DFT results

Na₂HgO₂ (sodium mercury oxide) (I4/mmm, no. 139), (001) biaxial strain, ε_∥ = -4.5%, ε_⊥ = 0; DFT (PBEsol) (remark: doubtful); shortest distance from Hg to its first shell of neighbours: 1.970 Å; longest distance from Hg to its first shell of neighbours: 1.970 Å